Calculated properties

Calculations on the reaction [C4H7O2]* + Hf(NMe2)4 → NMe2* + [C4H7O2]Hf(NMe2)3 (Hf(NMe2)4 = tetrakis(dimethylamido)hafnium) at a full inhibitor layer of butanoic acid (bound by nPrCOOH + OH* → C4H7O2* + H2O; 3.4 per nm²), less one molecule per cell, on a-SiO2 slab with 4.1 surface OH per nm² (1.45 nm² slab cell, gas phase at 10 Pa) with transition-state theory on HSE06-D3(BJ)//r2SCAN+rVV10 (remark: not checked against measurements; a higher saddle may lie on the way; an unconfirmed saddle; one patch of a glass that a learned potential made; the slab has a lower form; with estimated vibrations) yield a log k (base 10, k in s⁻¹) for the surface reaction from the adsorbed state at 250 °C of 0.3.